{"compound": "Cu2O(100) with 5.6 bridging OH per 100 Å² (model for the native oxide on copper)", "system": "reaction O-H* + MoOF4 → O-MoF4(OH)*, 1.43 nm² cell", "method": "r2SCAN+rVV10", "remark": "this method missed its lab check on barriers; an electron probably moves on adsorption", "activation energy from the adsorbed state [eV]": 1.16}